Fe₄TaHf₃ [P4/mmm] by DFT (PBEsol) → density of states within about 0.2 eV of the Fermi level 0.585 states/eV per atom, spin polarisation near the Fermi level 59.52 %, largest spin moment on one atom 0.613 μB
rock-salt ThN, (001) surface plane, 15.4 Å thick film by HSE06 hybrid DFT → density of states within about 0.2 eV of the Fermi level 0.353 states/eV per atom
GaCuSrN [P4/nmm], (100) surface plane, 11.2 Å thick film by OFR2 → density of states within about 0.2 eV of the Fermi level 0.255 states/eV per atom
ordered Sr₀.₅Ca₁.₅Zn [P4mm], (110) surface plane, 5.3 Å thick film by r2SCAN meta-GGA (remark: doubtful) → density of states within about 0.2 eV of the Fermi level 1.024 states/eV per atom